DFT results

r2SCAN predicts that Pr$_2$Ni$_3$Ge$_5$ [Ibam, orthorhombic] has a formation energy of -0.67 eV atom⁻¹. r2SCAN gives the Hf$_5$ZrN$_3$(0 0 1) surface [C2/m, monoclinic] a surface energy of 2.14 J/m2.